tungsten oxytrichloride (P4₂/mnm) was studied in r2SCAN+U+rVV10, where its percent a-axis strain at 1% volumetric strain equals 0.49 and its percentage lattice strain Δc/c at 1% volume dilatation equals 0.02.
Negative charge carriers (e⁻) in ordered Mg₀.₅Cd₀.₅Te (Pmc2₁) was studied in HSE06+SOC, where its maximum S²σ/τ at 300 K equals 1.6 ×10¹⁰ W/(m K² s), its maximum S²σ/τ at 600 K equals 4.3 ×10¹⁰ W/(m K² s) and its maximum S²σ/τ at 900 K equals 14 ×10¹⁰ W/(m K² s).
Negative charge carriers (e⁻) in Cu₂ZnSnSe₃S (Cm) was studied in r2SCAN+SOC (remark: The undoped crystal's own electrons and holes change the coefficient by 10 μV/K or more up to 10¹⁸ per cm³ at 300 K, up to 10¹⁹ at 600 K and up to 10¹⁹ at 900 K, and the second set's often at heavier doping and lower temperature too. Those values hang on the gap, and on giving electrons and holes the same relaxation time. r2SCAN usually makes a gap too narrow. HSE06 gives these bands a gap of 0.68 eV), where its thermopower S with 1e+18 carriers/cm³ at 900 K equals -64 μV K⁻¹, its thermopower S with 1e+19 carriers/cm³ at 900 K equals -94 μV K⁻¹ and its thermopower S with 1e+20 carriers/cm³ at 900 K equals -145 μV K⁻¹.
trititanium pentoxide (C2/m) (at 300 K) was studied in r2SCAN+U, where its heat-carrier mean free path (median) equals 29 nm, its median group speed of heat-conducting phonon modes equals 3.8 km/s and its median relaxation time of heat-carrying phonons equals 6.3 ps.
Hole transport in CuNb₃O₈ (P2₁/c) was studied in HSE06+SOC (remark: The holes are so heavy that they may hop rather than move in bands, which the calculation assumes), where its thermopower S with 1e+18 carriers/cm³ at 900 K equals 814 μV K⁻¹, its thermopower S with 1e+19 carriers/cm³ at 900 K equals 623 μV K⁻¹, its thermopower S with 1e+20 carriers/cm³ at 900 K equals 424 μV K⁻¹ and its thermopower S with 1e+21 carriers/cm³ at 900 K equals 225 μV K⁻¹.
In the lab, ZrW2O8 (P213) shows a density of 5.08 g/cm³. Within r2SCAN, ZrW2O8 (Pmn21) is found to have an energy above the hull (EAH) of 46 meV per atom, a cohesion energy of 6.69 eV atom⁻¹, a theoretical density of 4.89 g/cm3 and a formation energy with SOC of -2.647 eV atom⁻¹.
strontium dialuminate (C2/c) was studied in r2SCAN, where its static relative permittivity equals 7.2.
Ti₂Ag (I4/mmm) was studied in r2SCAN, where its percent a-axis strain at 1% volumetric strain equals 0.35 and its percentage lattice strain Δc/c at 1% volume dilatation equals 0.30.
Within r2SCAN+SOC, negative charge carriers (e⁻) in La₂SnO₂S₃ (Pnma) is found to have a thermopower S with 1e+18 carriers/cm³ at 600 K of -523 μV K⁻¹, a thermopower S with 1e+19 carriers/cm³ at 600 K of -327 μV K⁻¹, a thermopower S with 1e+20 carriers/cm³ at 600 K of -156 μV K⁻¹ and a thermopower S with 1e+21 carriers/cm³ at 600 K of -94 μV K⁻¹.
Within r2SCAN+rVV10, Pb₂HgO₂Cl₂ (C2/m) is found to have a calculated minimum vertical band gap in the presence of SOC of 2.52 eV.
Negative charge carriers (e⁻) in fergusonite lanthanum niobate (C2/c) was studied in r2SCAN+SOC, where its thermopower S with 1e+18 carriers/cm³ at 300 K equals -663 μV K⁻¹, its thermopower S with 1e+19 carriers/cm³ at 300 K equals -465 μV K⁻¹, its thermopower S with 1e+20 carriers/cm³ at 300 K equals -272 μV K⁻¹ and its thermopower S with 1e+21 carriers/cm³ at 300 K equals -112 μV K⁻¹.
Within r2SCAN, MgMnTiS₄ (Imma) is found to have a Mg root mean square displacement (1D RMSD) at 298 K of 0.107 Å, a Mn root mean square displacement (1D RMSD) at 298 K of 0.115 Å, a Ti root mean square displacement (1D RMSD) at 298 K of 0.114 Å and a S root mean square displacement (1D RMSD) at 298 K of 0.101 Å.